Simulation summary

Task: estimate the ωB97X-D3(BJ) result for the protonolysis reaction PtF$_6$(g) + N$_2$H$_4$(g) → Pt(NH$_2$NH)F$_5$(g) + HF(g).
Answer: internuclear separation of the reacting Pt–F bond in the first reactant 1.82 Å, MBO of the reacting Pt–F bond in reactant 1 0.93, first reactant's Hirshfeld charge on platinum 1.05 e, H–N bond length (reacting bond, second reactant) 1.02 Å and second-reactant Mayer bond order for the H–N bond that undergoes reaction 0.99